Computed values

## HfNbAlC in P-3m1, neutral vacancy on the hafnium sublattice, 32-site supercell, all Δμ = 0 relative to the elemental phases
r2SCAN meta-GGA results
E_form: 5.99 eV

## TiS3, 2D sheet
HSE06 hybrid DFT results
CBM depth below vacuum: 4.65 eV

## Ga2AlPAs2 in P3m1, (11-20) surface, 6.0-Å-thick slab
PBE+D3(BJ) results
E_vac − E_VBM: 5.19 eV

## Fe3Ni in Cmmm, (010) surface, 3.9 Å film
optB86b-vdW results
density of states within about 0.2 eV of the Fermi energy: 1.219 states/eV per atom
degree of spin polarisation around E_F: -63.59 %
largest atomic spin magnetic moment: 2.717 Bohr magnetons

## Ga2CS in R3m
PET-MAD-S 1.6 (machine-learned potential) results
wavenumber of the lowest-lying optical phonon at the Brillouin zone centre (negative if imaginary): 108.2 cm-1

## In in I4/mmm, (001) surface, 18.3 Å film
DFT (PBE) results
work function: 3.93 eV
observed: In (I4/mmm): work function 4.2 eV

## MgZn4S5 in R3m, (11-20) surface, 5.8-Å-thick slab
r2SCAN+rVV10 results
CBM depth below vacuum: 3.14 eV

## Hf2Nb4C5 in C2, substitutional vanadium impurity at the niobium site (site 1 of 2), site fraction 1/12
DFT (PBE) results
unit-cell edge length a: 5.564 Å
cell length b: 9.524 Å
c-axis length: 5.558 Å
average of the 5 shortest interatomic distances from the doping site: 2.168 Å
volumetric strain based on volume per atom: -0.915 %

## TiNiSi4 in R-3m
SevenNet-l3i5 (machine-learned potential) results
VRH shear modulus G: 34.97 GPa
Young's modulus (Voigt–Reuss–Hill average): 95.20 GPa
C11: 134.4 GPa
C12: 97.99 GPa
C13: 89.80 GPa
C33: 225.7 GPa

## Sb3GaSe3STe2, 2D sheet
BLYP results
remark: doubtful
CBM depth below vacuum: 4.32 eV

## Hf2P3I3 in Pm, 2D sheet, 1-layer
PET-MAD-S 1.6 (machine-learned potential) results
remark: doubtful: it includes the strain energy of another functional's geometry
formation enthalpy: -0.53 eV/atom

## SnSi5Ge6 in Cm
GFN1-xTB (tight binding) results
direction-averaged hole mass m_h (harmonic mean): 0.163 mₑ

## SrCu2Sb2 in P4/nmm, neutral Cu vacancy (5-fold site), 30-atom cell, from the pure elements
PBE+D3 results
remark: doubtful: it includes the strain energy of another functional's geometry
E_form: 0.09 eV

## MgV2O6 in C2/m, (010) surface, 3.5-Å-thick slab
DFT (PBEsol) results
E_vac − E_VBM: 7.42 eV

## baddeleyite-type TiO2 in P21/c, (001) surface, 9.9 Å film
r2SCAN meta-GGA results
CBM depth below vacuum: 4.86 eV
observed: TiO2 (phase not stated): electron affinity 4.1 eV

## SnSi7 in Amm2, substitutional aluminum impurity at the tin site, site fraction 1/4
PET-MAD-S 1.6 (machine-learned potential) results
substitution energy E_sub: -0.04 eV